DFT results

compound & space group & case & functional & remark & ⁶⁹Ga isotropic hyperfine coupling [MHz] & axial hyperfine coupling constant b of ⁶⁹Ga (with A∥ = a + 2b) [MHz] \\
\hline
wurtzite GaN & P63mc & As on N's site next to Ca on Ga's site, charge +2, spin 1/2, about C1 symmetry, nucleus: Ga with 3 N at 1.91 to 1.93 Å and 1 As at 2.36 Å, 2.36 Å from the atom with the most spin & PBEsol on HSE06 geometries & the isotropic part lacks core polarization & -0.19 & 10.9 \\
cubic GaP & - & vacancy-N pair (Va(Ga)–N(P)), charge -1, spin 1, about C3v symmetry, nucleus: Ga with 4 P at 2.36 to 2.37 Å, 4.6 Å from the atom with the most spin, mean of 6 alike & r2SCAN on HSE06 geometries & the isotropic part lacks core polarization; in a test radical the isotropic part was over 25% off the all-electron value & -4.85 & -0.18 \\
zinc-blende GaAs & F-43m & interstitial W, charge +1, spin 1/2, about C3v symmetry, nucleus: Ga with 4 As at 2.44 to 2.46 Å, 4.73 Å from the atom with the most spin, mean of 3 alike & PBEsol on HSE06 geometries & the isotropic part lacks core polarization & 27.4 & 1.67 \\
β-Ga2O3 & C2/m & Re on Ga's site, charge +1, spin 3/2, on the Ga site with 6 O at a mean 2.00 Å, about Cs symmetry, nucleus: Ga with 6 O at 1.91 to 2.14 Å, 3.15 Å from the atom with the most spin, mean of 2 alike & HSE06 & the isotropic part lacks core polarization & 34.6 & 1.08 \\